DFT results

According to PBEsol, Ir$_5$Ru$_7$ [#156] has a calculated electronic band gap of 0.00 eV.
At the MS1 level, Ta$_2$Pt$_2$SiGe [#6] (remark: doubtful: it includes the strain energy of another functional's geometry) shows a ΔH$_f$ of -0.46 eV atom⁻¹.
At the AM05 level, TiPSe [#71] (remark: doubtful: it includes the strain energy of another functional's geometry) shows a ΔH$_f$ of -1.04 eV atom⁻¹.
According to MS-B86bl, FeHg2Al3Ga3 [P-62m] has a net spin moment of 0.12 μ_B/atom.
According to PET-OMat-S (machine-learned potential), Nb$_3$Co$_4$Ge$_4$ [#71] has a ΔH$_f$ of -0.36 eV atom⁻¹.
According to r2SCAN, YTiTaO6 [P-31c] (remark: doubtful) has a hole eff. mass (directional harmonic avg.) of 1.829 m_0.
According to HSE06, CaCrCl6 [R-3] (remark: doubtful) has a calculated electronic band gap of 0.98 eV.
At the SevenNet-l3i5 (machine-learned potential) level, Sn$_3$CuNi$_2$ [#167] (cell parameters taken from Sn$_3$CuAg$_2$) shows a bulk modulus of 25 GPa.